Computed values

compound; symmetry; case; functional; result
Na2UO4 (sodium uranium oxide); Pbam; (100) surface, film thickness 8.5 Å; MACE-MPA-0 (machine-learned potential); E_surf 0.55 J m⁻²
Sr-In-Al compound Sr2In2Al; C2/m; -; DFT-PBEsol; bulk modulus 38 GPa